{"compound": "a free-standing (001) film of 6 cation layers cut from polar orthorhombic (Pca21) ZrO2", "system": "polar axis c, 1×2 cell, with 2 × (OH⁻ added on the positive face and H⁺ added on the negative face), doped with 1 La for Zr and 1 F for O per 53 Å² cell, dopants in the outermost cation layer at the polarization's positive face", "method": "r2SCAN+rVV10", "remark": "not checked against measurements", "shortest interatomic distance between La and F [Å]": 2.64, "mean bond-vector change far from the dopant atoms [Å]": 0.01}